First-principles data

- Nb5Ni in Cmmm, +2% biaxial strain in the (001) plane: MS-PBEl calculated band gap E_g 0.00 eV